Calculations on Br<sub>2</sub>HgI<sub>2</sub>Tl<sub>2</sub> (Ama2, no. 40) with r2SCAN+rVV10 yield a principal component of the electric field gradient at the iodine site of 47.1 ×10²¹ V/m², an EFG asymmetry parameter η at the I site of 0.26, a modulus of the iodine nuclear quadrupole coupling e²Qq/h of 784 MHz and a highest I NQR frequency of 232 MHz.